DFT results

At the r²SCAN+rVV10 level, the reaction Mg-O + HF → Mg-F + H-O of one molecule with one Mg-O bond in amorphous MgAl2O4 (at one 2.01 Å bond picked for a low transition state, with the attacked Mg bonded to 5 O, and the leaving O to 2 Al and 1 Mg at angles of 98° and 151° to the bond, in the product) (remark: a learned potential made the glass; other bonds change too; the attacked bond doesn't fully break) shows a Bader charge on the attacked Mg atom of 1.70 e, a Bader charge on the leaving O atom of -1.55 e, a partial charge (Bader) on the molecule's F of -0.89 e and a partial charge (Bader) on the transferred H of 0.63 e.